crystal  space group  case  functional  γ_surf [J/m^2]
Al2Sn4O10(O2)  P-1  (001) surface plane  r2SCAN+rVV10  0.7